DFT results

According to PBEsol (partly with r²SCAN force constants) + T-matrix and Boltzmann transport, zinc incorporated on the carbon sublattice in 4H-CSi in P63mc (4H, hexagonal carbon site, -1 charge state with 1 unpaired electron, electron-phonon scattering neglected, isotropic average) (remark: the same calculation in r2SCAN missed its lab check on dopants that give free carriers; the defect's scattering is probably a little low; leaves out scattering by the defect's spin or reorientation; rough, as it's largely extrapolated to long waves; rough, as its electronic state depends on the k-points; sensitive to a small gap between the defect's levels) has a κ_lat(300 K) at a defect concentration of 1×10²¹ cm⁻³ of 35.7 W/m·K.